orthorhombic AGS(010) surface, 4.0 Å film by DFT-HSE06 → ionization energy 6.84 eV
InGa2As2Sb (Imm2), (100) surface, 8.4 Å film by HLE17 → ionization energy 5.91 eV